PbMgSSe (R3m) was studied in LDA, where its E_form equals -0.95 eV per atom.
Within HSE06@PBE, PbF4 (I4/mmm) (+1.5% biaxial strain in the (001) plane, other dimensions held) is found to have a computed smallest direct gap of 4.067 eV.
GeSc2Se (P63/mmc) (in the Sc2GeTe lattice) was studied in GGA-PBEsol (remark: without LO-TO splitting), where its highest optical phonon frequency at Γ equals 260 cm⁻¹.
Within GW (G0W0 from HSE06), CaAu2GeS4 (I222) is found to have a computed bandgap of 2.48 eV.
NbSi2W (P4mm) was studied in LAK, where its atomic volume equals 15.1 Å3/atom.
Within BEEF-vdW, Ge3Si2C3 (Fmm2) is found to have a computed smallest direct gap of 0.555 eV.
RaAu2Cl6 (Immm) was studied in PET-MAD-S 1.6 (machine-learned potential) (remark: without LO-TO splitting), where its highest optical phonon frequency at Γ equals 308 cm⁻¹.
Ag2CoCu2 (P3m1) (under 16 GPa pressure) was studied in GGA-PBEsol, where its electronic DOS in a window of about ±0.2 eV centered on the Fermi energy equals 1.016 states/eV per atom, its near-E_F spin polarization equals -66.78 % and its largest on-site spin moment equals 1.215 μB.
Within HISS, SrCa4O5 (C2/m) (+1.6% biaxial strain in the (001) plane, other dimensions held) is found to have a computed smallest direct gap of 6.347 eV.
AuPt5 (P4/mmm) was studied in BEEF-vdW, where its atomic volume equals 16.4 Å3/atom.
Within PET-OMAD-S (machine-learned potential), AlGaIn6P8 (R3m) is found to have a frequency of the lowest Γ-point optical mode (negative values denote imaginary frequencies) of 28.42 cm⁻¹, an average κ_L at room temperature of 25.74 W m⁻¹ K⁻¹, a lattice thermal conductivity perpendicular to the c axis at room temperature of 29.32 W m⁻¹ K⁻¹, a c-axis lattice thermal conductivity at room temperature of 18.58 W m⁻¹ K⁻¹ and an orientation-averaged phonon thermal conductivity at room temperature for isotopically pure material of 25.92 W m⁻¹ K⁻¹.
Within HSE06, MgZn2In2O6 (R3m) is found to have a computed bandgap of 2.64 eV.
Within HSE06, Ba2LaS3 (P-3m1) is found to have a frequency of the lowest Γ-point optical mode (negative values denote imaginary frequencies) of 74.03 cm⁻¹.
Within AM05, MgS2Sc (R-3m) is found to have an E_form of -1.56 eV per atom.
GaMn2Ta (P4/mmm) was studied in r2SCAN+rVV10, where its atomic volume equals 13.5 Å3/atom.
Ru2TaTi (Fm-3m) was studied in GGA-PBEsol (remark: without LO-TO splitting), where its highest optical phonon frequency at Γ equals 219 cm⁻¹.